Simulation summary

formula & system & theory & remark & common logarithm of the rate in s⁻¹ per empty site for crossing the barrier from the gas at 1 Torr and 250 °C & common logarithm of the rate in s⁻¹ per empty site for crossing the barrier from the gas at 1 Torr and 600 °C & log10 of the rate constant in s⁻¹ for reaction from the adsorbed state at 25 °C & log10 of the rate constant in s⁻¹ for reaction from the adsorbed state at 250 °C & log10 of the rate constant in s⁻¹ for reaction from the adsorbed state at 600 °C \\
\hline
α-cristobalite SiO2(101) with 4.9 single silanols per nm² & etch step (*O)3SiF + HF(g) → (*O)2SiF2 + *OH (HF breaking the Si-O back bond; biaxially strained by +2%), 1.70 nm² cell & transition-state theory on HSE06-D3(BJ)//r2SCAN+rVV10 & r2SCAN+rVV10 missed its lab check on barriers; a higher saddle may lie on the way & -6.3 & -2.8 & -13.8 & -2.5 & 3.6 \\